Computed values

HSE06 ΔSCF on r²SCAN+rVV10 geometries gives a surface Zr atom (bonded to 5 O, and to O of the adsorbate; 1.1 Å below the adsorbate-free surface's top heavy atom) beside intact adsorbed EtCOOH on bare monoclinic ZrO2(-111) (coverage 0.75 per nm²) (remark: its lab check passed, but had no case like this; its calibration, in a metal, may not carry over; at best metastable, as a reacted form is lower; a bond of the surface opens; less sure for a transition metal in a compound) a binding energy Eb of the zirconium 3d5/2 level with respect to the vacuum level of the surface without adsorbates (calibrated to one measured line) of 186.66 eV.